Computed values

a-InGaZnO4 obtained at a quenching rate of 270 K ps⁻¹, In atom (bonded to 6 O; 2.25 Å from the defect) at an O vacancy (charge 0; the missing O was bonded to 1 In, 1 Ga and 2 Zn; nearest metals Ga at 1.5 Å, Zn at 1.8 Å, In at 2.3 Å, Zn at 2.6 Å and Ga at 3.4 Å) | HSE06 on r²SCAN geometries (remark: such values missed their lab check, which had only other elements; a learned potential made the glass; the structure isn't a minimum in HSE06; includes a lasting rearrangement of the glass) | nuclear quadrupole interaction constant C_Q(¹¹⁵In): 375 MHz